crystal & symmetry & system & experiment & functional & remark & result \\
\hline
YScCS & R3m & - & - & HSE & - & lowest Γ-point phonon frequency excluding acoustic modes (imaginary reported as negative) 167.6 1/cm \\
VS2 & R-3m & cell parameters taken from NbS2 & - & LDA (VWN) & - & density of states N(E) averaged over approximately EF ± 0.2 eV 0.623 states/eV per atom; mean Fermi speed 1.858 10⁵ m/s; spin polarization P close to the Fermi level 23.32 %; largest single-site spin moment (m_max) 0.791 μ_B \\
Nb4TeS7 & P3m1 & - & - & PET-MAD-S 1.6 (machine-learned potential) & doubtful: it includes the strain energy of another functional's geometry & alloy formation enthalpy from the P-3m1 parent compounds NbTe2 and NbS2 2.895 meV per atom \\
Nb4Rh4Sn3Sb & P-43m & - & - & r2SCAN+rVV10 & - & formation energy from the elements -0.5 eV/atom \\
Sc2ZrZn6 & P6/mmm & - & - & r²SCAN & - & density 6.208 g/cm^3; ⟨dNN⟩ 2.643 Å; cell parameter a 7.470 Å; c 3.174 Å; average Zr-site bond length (14 nearest neighbors) 2.985 Å \\
Ir5Si & Cmmm & - & - & MS-B86bl & doubtful: it includes the strain energy of another functional's geometry & formation energy from the elements -0.1 eV/atom \\
Cu3ZnGa2 & P4/mmm & on the lattice of Ir3ZnGa2 & - & HSE & - & lowest Γ-point phonon frequency excluding acoustic modes (imaginary reported as negative) 71.34 1/cm \\
MgHf2C & R-3m & - & - & r²SCAN & - & density 9.062 g/cm^3; ⟨dNN⟩ 2.506 Å; cell parameter a 3.274 Å; c 23.29 Å; smallest separation between any magnesium atom and another atom 3.252 Å \\
Rb4SSe & P4/mmm & - & - & HSE & - & theoretical energy gap 2.8 eV \\
FrKBr2 & R-3m & - & - & r2SCAN+D3(BJ) & - & static dielectric constant ε0 5 \\
Ni3InSn2 & P6/mmm & (0001) biaxial strain, ε = -1.5% & - & vdW-DF-cx & - & density of states N(E) averaged over approximately EF ± 0.2 eV 0.410 states/eV per atom; energy relative to the unstrained structure 5.686 meV per atom; ⟨σ∥⟩ (tension positive) -3.904 GPa \\
BaNiCl6 & R-3m & - & - & r2SCANh & - & theoretical energy gap 0.9 eV \\
OsCu5 & Cmmm & cell parameters taken from OsPt5 & - & HSE & - & theoretical energy gap 0.0 eV \\
SnGe5Pb2 & R3m & - & - & optB88-vdW & - & formation energy from the elements 0.2 eV/atom \\
CsIrO2 & R-3m & - & - & MGGAC & - & theoretical direct gap Eg,dir 2.636 eV \\
HfTiN2O & I4mm & (110) biaxial strain, ε = +1.6% & - & r²SCAN & - & static dielectric constant ε0 26 \\
Cs4K3RbTe4 & P-43m & - & - & GGA-PBEsol & - & me* 0.31 m_0 \\
CaSn2Se3 & P-3m1 & - & - & GGA-PBEsol & - & mean atomic volume 26 Å³ per atom \\
Cu3AgCl4 & I-42m & +1.6% biaxial strain in (001), no Poisson relaxation & - & DFT-LDA & - & lowest Γ-point phonon frequency excluding acoustic modes (imaginary reported as negative) 27.56 1/cm \\
Sr2OBrI & C2/m & - & - & HSE & - & theoretical energy gap 4.8 eV \\
L12 TiAl3 & Pm-3m & +0.5% uniaxial strain parallel to [110] & unstrained TiAl3 (phase not stated): band gap 0 eV (metallic, no gap) & HSE & - & theoretical energy gap 0.0 eV \\
Al2SnSe & I-42d & - & - & r2SCAN+D3(BJ)-ATM & - & static dielectric constant ε0 14 \\
NaAlSe2 & R3m & - & - & HSE & - & theoretical direct gap Eg,dir 3.020 eV \\
ScTi2N & Cmmm & - & - & HSE & - & mean atomic volume 15 Å³ per atom \\